Simulation summary

When Zn2SSe (space group P3m1, No. 156) (biaxially strained by +3% in the (0001) plane) is calculated with PBEsol, the static permittivity is 10.4.